DFT results

At the r²SCAN50 level, ordered Al0.25In0.75S (Pm) shows a calculated band gap of 4.24 eV.

According to PBEsol+DMFT, the (10-10) facet of Mg-Y-Rh-Pd compound Mg3Y3RhPd2 (P-62m) (slab thickness = 6.3 Å) has a calculated band gap of 0.00 eV.